Computed values

## reaction Rh(cod)(Cp)* → Rh(cyclo[CCHCHCHCH])(cod)* + H* on Rh(211) precovered with 7.9 O per nm², 1.78 nm² cell, cod: 1,5-cyclooctadiene
rev-vdW-DF2 results
remark: this method missed its lab check on clean surfaces' barriers; the surface itself rearranges; the layer rearranges into a higher form than its reference, and a lower one may exist
transition-state energy relative to the gas-phase reactant: 0.06 eV
ΔΔE_TS (covered − clean, each vs. gas phase): 2.76 eV

## Ni(CO)₄* → Ni(CO)₃* + CO* over NiSi(111) terminated by Ni and Si, N(CH₃)₂ precoverage 2.6 nm⁻², lateral cell area: 1.16 nm²
optB88-vdW//rev-vdW-DF2 results
remark: the same calculation in rev-vdW-DF2 missed its lab check on clean surfaces' barriers; the layer rearranges into a higher form than its reference, and a lower one may exist; any barrier to entering the layer is left out
transition-state energy relative to the gas-phase reactant: -0.07 eV

## the reaction CH3CH2I* → CH3CHI* + H* on Ru(0001) precovered with 4.9 I per nm², 1.02 nm² cell
RPBE//rev-vdW-DF2 results
remark: any barrier to entering the layer is left out
transition-state energy relative to the gas-phase reactant: 1.97 eV

## splitting of an adsorbed O₂ molecule into 2 O adatoms on Cl-precovered Ir(111), Cl coverage 7.8 nm⁻², lateral cell area: 1.03 nm²
optB88-vdW//rev-vdW-DF2 results
remark: the same calculation in rev-vdW-DF2 missed its lab check on clean surfaces' barriers; the layer rearranges into a higher form than its reference, and a lower one may exist; the search may have missed a lower arrangement of the layer; any barrier to entering the layer is left out
transition-state energy relative to the gas-phase reactant: -0.87 eV

## dissociation of adsorbed MoOCl₃ into adsorbed MoOCl₂ and Cl on H-precovered Mo(110) (10.7 H atoms per nm²), lateral cell area: 1.12 nm²
optB88-vdW//rev-vdW-DF2 results
remark: the same calculation in rev-vdW-DF2 missed its lab check on clean surfaces' barriers; the barrier may be too low, as DFT didn't follow the whole path
transition-state energy relative to the gas-phase reactant: -4.00 eV
ΔΔE_TS (covered − clean, each vs. gas phase): 1.11 eV

## the reaction Co(CH2CHCH2)(CO)3* → Co(CH2CHCH2)(CO)2* + CO* on Co/Si-terminated CoSi(100) precovered with 2.6 CH2CHCH2 per nm², 1.56 nm² cell
RPBE//rev-vdW-DF2 results
remark: the barrier may be too high, as the path starts above the reactants' lowest state; any barrier to entering the layer is left out
transition-state energy relative to the gas-phase reactant: 1.88 eV

## reaction Al(CH3)2Cl* → Al(CH3)2* + Cl* on Al-terminated θ-CuAl2(001) precovered with 3.8 (Cp) per nm², lateral cell area: 1.83 nm²
r2SCAN+rVV10//rev-vdW-DF2 results
remark: the same calculation in rev-vdW-DF2 missed its lab check on clean surfaces' barriers; the barrier may be far too high, as the path may not begin at the reactant's lowest pose; the surface itself rearranges; the layer rearranges into a higher form than its reference, and a lower one may exist; the search may have missed a lower arrangement of the layer; any barrier to entering the layer is left out; only an estimate, as no saddle converged
transition-state energy relative to the gas-phase reactant: 0.40 eV

## MoBr₄* → MoBr₃* + Br* on H-precovered, Si-terminated Mo₃Si(110) (14.8 H/nm²), lateral cell area: 1.35 nm²
rev-vdW-DF2 results
remark: this method missed its lab check on clean surfaces' barriers; the layer rearranges into a higher form than its reference, and a lower one may exist
transition-state energy relative to the gas-phase reactant: -2.76 eV
ΔΔE_TS (covered − clean, each vs. gas phase): 0.68 eV